First-principles data

With r2SCAN, we obtain for Mg₄Au₂Ga in R-3m, #166 a total DOS at the Fermi energy calculated with SOC of 0.31 per eV per atom.
With r2SCAN, we obtain for Sc₃Hf₄Zr in Pmm2, #25 a total DOS at the Fermi energy calculated with SOC of 0.86 per eV per atom and a cohesive energy with SOC of 5.17 eV atom⁻¹.
With r2SCAN, we obtain for HfNbSn in I4/mmm a total DOS at the Fermi energy calculated with SOC of 0.42 per eV per atom.
Calculations on YPt₆Sn in P4/mmm, #123 with r2SCAN yield a total DOS at the Fermi energy calculated with SOC of 0.50 per eV per atom.
With r2SCAN, we obtain for Sc₄BiAsSe₂ in P2/m, #10 a total DOS at the Fermi energy calculated with SOC of 0.48 per eV per atom.
Calculations on WCo₂Rh in Ama2, #40 with r2SCAN yield a total DOS at the Fermi energy calculated with SOC of 0.59 per eV per atom and a cohesive energy with SOC of 5.53 eV atom⁻¹.
With r2SCAN+rVV10, we obtain for Na₂InPuTe₄ in P2/m, #10 a total DOS at the Fermi energy calculated with SOC of 0.18 per eV per atom.
With r2SCAN, we obtain for Hf6RuZn5 in Cmmm a total DOS at the Fermi energy calculated with SOC of 0.18 per eV per atom and a cohesive energy with SOC of 4.46 eV atom⁻¹.
With r2SCAN, we obtain for RaAgF₆ in R-3m, #166 a total DOS at the Fermi energy calculated with SOC of 0.55 per eV per atom.
With r2SCAN+rVV10, we obtain for Sc₄CI₂Br₃ in C2/m, #12 a total DOS at the Fermi energy calculated with SOC of 0.44 per eV per atom.
With r2SCAN, we obtain for Ca₂Pt₄CuP₃ in P-4m2, #115 a total DOS at the Fermi energy calculated with SOC of 0.41 per eV per atom and a cohesive energy with SOC of 4.72 eV atom⁻¹.
Calculations on GaSn4 in C2/m with r2SCAN yield a total DOS at the Fermi energy calculated with SOC of 0.48 per eV per atom.